Computed values

Within HISS, BiAgMg (P4/nmm) is found to have a density of states within about 0.4 eV of the Fermi level of 0.141 states/eV per atom.

In-site Ge (Ge_In) (11-fold site) in Sn2In6Au7 (R3) (sublattice concentration 1/12) was studied in HSE06, where its density of states within about 0.4 eV of the Fermi level equals 0.317 states/eV per atom.

InCu4Au (F-43m) was studied in r2SCAN, where its density of states within about 0.4 eV of the Fermi level equals 0.325 states/eV per atom.

Within HSE06, Al-site Tl (Tl_Al) (12-fold site) in Al11Sr3 (C2/m) (sublattice concentration 1/22) is found to have a density of states within about 0.4 eV of the Fermi level of 0.328 states/eV per atom.

As measured, Pd2USi2 (ThCr2Si2 type, I4/mmm) has an ordered moment of 2 μB (for U). Pd2USi2 (Fmmm) was studied in r2SCAN, where its density of states within about 0.4 eV of the Fermi level equals 0.894 states/eV per atom and its largest spin moment on one atom equals 2.330 μB.

Zn substituting for Fe in Mo2FeB2 (P4/mbm) (1 in 6) was studied in HSE06, where its density of states within about 0.4 eV of the Fermi level equals 0.352 states/eV per atom, its spin polarisation near the Fermi level equals 25.48 %, its net spin moment of the cell equals 15.61 μB and its largest spin moment on one atom equals 3.044 μB.

Within r2SCAN+SOC, a neutral vacancy on the In sublattice (V_In) in InPdTiMg (P4mm) (32-atom host supercell) is found to have a density of states within about 0.4 eV of the Fermi level of 0.777 states/eV per atom.

Fe-site Ni (Ni_Fe) in PtFeSc2 (Fm-3m) (sublattice concentration 1/8) was studied in HSE06, where its density of states within about 0.4 eV of the Fermi level equals 0.404 states/eV per atom and its spin polarisation near the Fermi level equals -7.72 %.

Se substituting for Sb (site 2 of 2) in Y6As2Sb3Bi (P-1) (1 in 12) was studied in PBEsol, where its density of states within about 0.4 eV of the Fermi level equals 0.174 states/eV per atom.

CaCu4As2 (R-3m) was studied in r2SCAN, where its density of states within about 0.4 eV of the Fermi level equals 0.196 states/eV per atom.

Within r2SCAN+rVV10, a neutral B interstitial (B_i) in Ga3NiSr (I4mm) (25-atom host supercell) is found to have a density of states within about 0.4 eV of the Fermi level of 0.405 states/eV per atom.

Pd5Ti2 (P-1) was studied in r2SCAN, where its density of states within about 0.4 eV of the Fermi level equals 0.671 states/eV per atom.

Within r2SCAN, a neutral vacancy on the Ga sublattice (V_Ga) in GaInPd2Ti2 (P-6m2) (36-atom host supercell) is found to have a density of states within about 0.4 eV of the Fermi level of 0.707 states/eV per atom.

Within SCAN+rVV10, a neutral vacancy on the Mo sublattice (V_Mo) in CoMoP (Pnma) (24-atom host supercell) is found to have a density of states within about 0.4 eV of the Fermi level of 0.658 states/eV per atom.

A neutral vacancy on the Ir sublattice (V_Ir) (next to 12 Ir) in PtIr7 (Fm-3m) (32-atom host supercell) was studied in LDA, where its density of states within about 0.4 eV of the Fermi level equals 1.089 states/eV per atom.

Within r2SCAN, In-site Ag (Ag_In) in In2Au5Pd (Pbam) (sublattice concentration 1/8) is found to have a density of states within about 0.4 eV of the Fermi level of 0.328 states/eV per atom.